* Ti4Hf3C2N5 (R3m): HSE12 mean density of states in a window of roughly ±0.4 eV centred on EF 0.235 states/eV per atom
* Mg4GaSn3 (P4/mmm), neutral Sn vacancy (site 2 of 2), 32-atom cell: r2SCAN (remark: doubtful) mean density of states in a window of roughly ±0.4 eV centred on EF 0.393 states/eV per atom
* Rh3IrCa2 (R-3m): PBEsol mean density of states in a window of roughly ±0.4 eV centred on EF 1.057 states/eV per atom
* Au5Ba2As3 (P-4m2): r2SCAN mean density of states in a window of roughly ±0.4 eV centred on EF 0.272 states/eV per atom
* MoTaS3Se (P3m1), neutral molybdenum-on-sulfur antisite defect (MoS) (site 3 of 6), 36-atom cell: r2SCAN+rVV10 mean density of states in a window of roughly ±0.4 eV centred on EF 0.370 states/eV per atom
* Mo2VTiN4 (P-6m2), carbon at the nitrogen position (C_{N}) (next to 3 Mo and 3 V), 1 in 16: r2SCAN+SOC mean density of states in a window of roughly ±0.4 eV centred on EF 0.391 states/eV per atom
* InPt4Sc3 (R-3m), neutral scandium-site vacancy (VSc) (14-fold site), 32-atom cell: HSE12 mean density of states in a window of roughly ±0.4 eV centred on EF 0.373 states/eV per atom
* Zn4AuCa2Si3 (P-4m2), zirconium at the calcium position (ZrCa), 1 in 8: HSEsol mean density of states in a window of roughly ±0.4 eV centred on EF 0.212 states/eV per atom
* Ca2Zn7Cu5Ge4 (Fmm2): LDA mean density of states in a window of roughly ±0.4 eV centred on EF 0.288 states/eV per atom
* Ti2WSiC4 (Pm), phosphorus at the carbon position (PC) (next to 1 Si, 2 Ti and 1 W), 1 in 16: HSE06 mean density of states in a window of roughly ±0.4 eV centred on EF 0.218 states/eV per atom
* In2AuLa6 (P-62m): HISS mean density of states in a window of roughly ±0.4 eV centred on EF 1.065 states/eV per atom
* Pd2P (Cmc21), tellurium at the phosphorus position (TeP) (9-fold site), 25% Te: vdW-DF mean density of states in a window of roughly ±0.4 eV centred on EF 0.353 states/eV per atom